At the PBEsol level, TaTi2Co9 in P-3m1 shows a volume of 11.2 A^3/atom.
At the LDA level, trigonal InGa2Al3As6 in #156 (remark: doubtful: it includes the strain energy of another functional's geometry) shows a ΔH_f of -0.35 eV per atom.
At the HSE06 level, cubic Ra2TlTaO6 in #225 shows a ΔH_f of -2.40 eV per atom.
At the PET-OMat-S (machine-learned potential) level, tetragonal Hf3Ag in #123 shows a minimum optical phonon frequency ω_min at the Γ point (imaginary modes negative) of 88.77 cm^-1.
According to PBEsol, La2Ag4Zn3In in Amm2 has an average distance between In and its 5 nearest neighbours of 2.728 Å.
According to LDA, Mg2SiTe4 in I-42m has a ΔH_f of -0.43 eV per atom.
According to PBEsol+DMFT, orthorhombic MgPt2Ni in #65 (+2.25% shear strain between [010] and [100]) has a max. long-lived d moment (PM state) of 0.326 μ_B, a largest instantaneous d-shell magnetic moment of 1.052 μ_B and a quasiparticle mass renormalization of 1.678.
At the PBEsol+SOC level, tetragonal ScMnAsO in #129 shows an electronic density of states near the Fermi level (within about 0.2 eV) of 0.490 states/eV per atom, a highest spin moment of any atom of 1.952 μ_B and a max. abs. orbital moment on a single atom of 0.031 μ_B.
According to ωB97X, tetragonal ordered ThNI0.75Br0.25 in #107 has a theoretical smallest direct gap of 8.732 eV.
According to r2SCAN, hexagonal HfCuZn in #187 has a volume of 15.7 A^3/atom.
According to r²SCAN+D3(BJ), CuInS2 in C2/m has a theoretical band gap of 1.33 eV. Experiment gives CuInS2 (chalcopyrite, I-42d) a band gap of 1.53 eV.
According to HSE06, tetragonal BaPdSnSi2 in #107 has a C33 of 116.7 GPa, a C44 of 46.08 GPa, a Poisson's ratio from the Hill-averaged bulk and shear moduli of 0.269, a longitudinal sound velocity v_l (polycrystalline) of 4.552 km/s, a polycrystalline shear wave velocity of 2.558 km/s and a Debye temperature (elastic) of 301.2 K.
According to MACE-MPA-0 (machine-learned potential), cubic YNbAl4 in #216 has a volume of 17.8 A^3/atom.
According to LAK, Pd2Ni2GeSi in P4mm (remark: doubtful: it includes the strain energy of another functional's geometry) has a ΔH_f of -0.43 eV per atom.
According to r2SCAN, triclinic In2Ga4NP4As in #1 has a volume of 20.5 A^3/atom.
According to HSE06, rhombohedral Mg4Rh3Ni in #166 has a theoretical band gap of 0.00 eV.
At the MACE-MPA-0 (machine-learned potential) level, hexagonal Zr3ZnGa3Ge2 in #189 shows a minimum optical phonon frequency ω_min at the Γ point (imaginary modes negative) of 81.09 cm^-1.
At the r2SCAN level, triclinic CsSiS3 in #2 shows a conduction-band effective mass of 0.95 m₀.
At the vdW-DF-C09 level, tetragonal Cs2MgBr4 in #139 shows a conduction-band effective mass of 0.37 m₀.
At the PBEsol level, trigonal BaBiSbO6 in #149 shows a ΔH_f of -1.69 eV per atom.
According to PBEsol, trigonal SrAl2C2 in #164 has a theoretical band gap of 0.38 eV.
According to PBEsol, orthorhombic ordered In0.5Al0.5As0.25Sb0.75 in #25 (on the lattice of In2Ga2AsSb3) has a minimum optical phonon frequency ω_min at the Γ point (imaginary modes negative) of 39.28 cm^-1.
At the PBEsol level, trigonal CaCo2As2 in #164 shows an electronic density of states near the Fermi level (within about 0.2 eV) of 0.803 states/eV per atom.
At the PBEsol level, tetragonal ordered SrTe0.5S0.5 in #123 shows a volume of 31.7 A^3/atom.
At the MS1 level, NbTaAl2 in Cmmm shows an electronic density of states near the Fermi level (within about 0.2 eV) of 0.431 states/eV per atom.
At the BEEF-vdW level, tetragonal TaZnAl2 in #139 shows an electronic density of states near the Fermi level (within about 0.2 eV) of 0.409 states/eV per atom, an average Fermi velocity of 4.758 10⁵ m/s, a polarization-averaged intraband plasma energy of 4.074 eV, a Drude plasma frequency for light polarized in the basal plane of 4.199 eV, a c-axis Drude plasma frequency of 3.810 eV and a directionally averaged resistivity–mean free path product of 15.40 10⁻¹⁶ Ω m².
At the r2SCAN level, orthorhombic Sc3GeSe2 in #71 (-3% uniaxial strain along [100]) shows an a-axis length of 3.761 Å, a unit-cell parameter b of 5.478 Å, a c of 11.85 Å, a density of 4.972 g/cm³, a mean nearest-neighbor separation of 2.697 Å and a shortest Se–neighbor distance in the first coordination shell of 2.742 Å.
According to revTPSS, W3Mn in Fm-3m has an electronic density of states near the Fermi level (within about 0.2 eV) of 0.890 states/eV per atom, a spin polarisation in the vicinity of the Fermi level of 48.20 % and a highest spin moment of any atom of 1.653 μ_B.
At the r2SCAN level, orthorhombic TaPd2 in #63 (remark: doubtful) shows an electronic density of states near the Fermi level (within about 0.2 eV) of 0.448 states/eV per atom.
According to MACE-MPA-0 (machine-learned potential), orthorhombic MgPb2S3 in #71 has an incompressibility of 53 GPa.
At the PBEsol level, orthorhombic ordered Mg0.4Cd0.4Hg0.2Te in #44 (+0.8% biaxial strain in the (100) plane) (remark: without LO-TO splitting) shows a highest phonon wavenumber at q = 0 (without LO–TO splitting) of 246 cm^-1.
At the r²SCAN+rVV10+SOC level, trigonal Ta2TiSi2C5 in #156 (remark: doubtful: it includes the strain energy of another functional's geometry) shows a ΔH_f of -0.15 eV per atom.